r2SCAN+rVV10 gives Sr-site-substituted SrTiO₃ in the perovskite structure (4 Ba per 8 f.u.) (one quasi-random cell, (110) film at -2% biaxial strain, space group Ama2) (remark: not checked against measurements; for one orientation of the dopants) a mean strontium–ligand distance of 2.737 Å, a minimum Sr bond distance d_min of 2.679 Å, an ECN of Sr of 11.8, a largest deviation of Sr from its ideal lattice site of 0.10 Å, a mean barium–ligand distance of 2.788 Å and a minimum Ba bond distance d_min of 2.733 Å.